With r²SCAN, we obtain for a (10-10) slab of CsAuF6 [R-3, No. 148] (terminated by F over half a plane of F and F) a directionally averaged tensile surface stress of 0.1 N/m.
With r²SCAN, we obtain for the (0001) surface of BaPt3Au2 [P6/mmm] (ending in half a plane of BaAu2 over 3 Pt) a directionally averaged tensile surface stress of 2.8 N/m.
Calculations on a selenium-on-zinc antisite in CdZnSe2 [Cm, No. 8] (2a (0.75, 0, 0.24)) with r2SCAN+rVV10 with HSE06 band edges (remark: further charges may be stable) yield an emission linewidth at room temperature for electron capture by the +1 charge state of 0.37 eV.
Calculations on C16H8Cl2N6NiO4 [P-1, No. 2] with r2SCAN+rVV10 yield a monolayer thickness t (top to bottom atomic plane) of 5.83 Å, a center-to-center distance between adjacent layers in the bulk of 6.15 Å and a distance of closest approach between atoms of different layers of 2.25 Å.
Calculations on the (10-10) surface of MnRhAs [P-62m] (ending in Mn over As) with r²SCAN yield a surface energy γ of 1.31 J/m^2.
Calculations on nitrogen at the selenium position in BiCuOSe [P4/nmm, No. 129] (at the allowed chemical potentials that minimize its formation energy) with r2SCAN with HSE06 band edges yield a defect formation energy at mid-gap of 3.41 eV.
Calculations on barium at the potassium position in KTP-type KGeO(PO4) (lattice site 4a (0.11 0.19 0), growth environment most favourable for its incorporation) with r2SCAN with HSE06 band edges yield a defect formation energy at mid-gap of 0.15 eV.
Calculations on Fe2Nb5VSe20 [Pm, No. 6] with r2SCAN+rVV10 yield a monolayer thickness t (top to bottom atomic plane) of 7.72 Å, a single-layer strain on separation from the parent crystal of -0.5 %, a center-to-center distance between adjacent layers in the bulk of 8.31 Å and a distance of closest approach between atoms of different layers of 3.13 Å.
Calculations on a (110) slab of PtPS4 [P-1, No. 2] (terminated by S over S and S) with r2SCAN+rVV10 yield a work function of 6.10 eV.
Calculations on a dilute Si dopant in CsCl-type HfRh with r²SCAN (remark: it replaces Rh; with a chemical potential of -1.53 eV for the replaced atom) yield a solution energy referenced to the solute's elemental chemical potential of -0.29 eV.
With r2SCAN with HSE06 band edges, we obtain for chlorine at the sulfur position in InS [Pnnm, No. 58] (at the allowed chemical potentials that minimize its formation energy) a defect formation energy at mid-gap of 0.10 eV.
Calculations on a (100) slab of MgMnSe2 [P-4m2, No. 115] (terminated by MgSe over MnSe, from the bulk band edges) with HSE yield a CBM depth below vacuum of 3.14 eV.